First-principles data

When a neutral nickel-on-magnesium antisite in tetragonal MgNi4As2 (space group P4_2/mnm) (periodic cell with 28 atoms) is calculated with PBEsol, the density of electronic states g(E) within roughly 0.4 eV on either side of the Fermi level is 0.632 states/eV per atom.
We ran r²SCAN on monoclinic Ga2Si2O7 (space group P2_1/c) and found that its calculated E_gap is 4.62 eV.
When tetragonal Zr4PtGa(101) (space group P4/mcc) (6.3 Å thick) is calculated with r²SCAN, the mean nearest-neighbour distance is 2.753 Å, the slab thickness between the outermost nuclei is 4.729 Å and the shortest interatomic distance is 2.666 Å.
When tetragonal Nb2Cu(101) (space group I4/mcm) (5.7 Å thick) is calculated with PBEsol, the vacuum work function is 4.20 eV.
When tetragonal Ag9In2Bi (space group P4/mmm) is calculated with r²SCAN, the unit-cell edge length a is 4.221 Å and the cell length c is 12.83 Å.
When Hg substituting for In in a sheet of InSbSe3 (1 in 4) is calculated with HSE06, the calculated maximum bandgap in the neighbourhood of the Fermi energy is 0.784 eV and the calculated gap between the highest occupied and lowest unoccupied levels is 0.000 eV.
We ran LDA on Sc5Co2Ag (space group Fmmm) and found that its density of electronic states g(E) within roughly 0.4 eV on either side of the Fermi level is 1.045 states/eV per atom.
When monoclinic ordered Ga0.6Al0.4P0.8Sb0.1As0.1 (space group Pm) is calculated with PET-OMat-S (machine-learned potential), the bulk modulus B is 71 GPa.
When cubic NbNiSn(110) (space group F-43m) (8.4 Å thick) is calculated with r²SCAN, the vacuum work function is 4.75 eV.
We ran r²SCAN on orthorhombic ordered In0.4Ga0.6As0.4Sb0.6(010) (space group Imm2) (8.6 Å thick) and found that its mean nearest-neighbour distance is 2.596 Å, its slab thickness between the outermost nuclei is 7.589 Å and its shortest interatomic distance is 2.431 Å.
When Ca substituting for Yb in MgYbGa4 (space group P-6m2) (1 in 6) is calculated with PET-OMat-S (machine-learned potential), the substitution energy is 0.09 eV.
When monoclinic InAl2P3 (space group Cc) is calculated with r²SCAN+D3(BJ), the conduction-band effective mass is 0.34 m₀.
We ran MS-PBEl on orthorhombic Ni5SnAs2(001) (space group Immm) (5.6 Å thick) and found that its vacuum work function is 4.98 eV.
When a two-dimensional structure of monoclinic bismuth selenoiodide (space group P2_1/m) (thickness 1 layer) is calculated with HSE12, the ionization energy is 6.72 eV. When BiSeI (Pnma) is measured, the ionisation energy is 6.3 eV (approximate, BiOI contamination on sample surface).
When tetragonal MgZrN2 (space group I4_1/amd) is calculated with PET-OMAD-S (machine-learned potential), the ΔEf is -1.54 eV atom⁻¹.
We ran optPBE-vdW on rhombohedral FeCo3Ni3(11-20) (space group R3m) (6.1 Å thick) and found that its vacuum work function is 4.65 eV.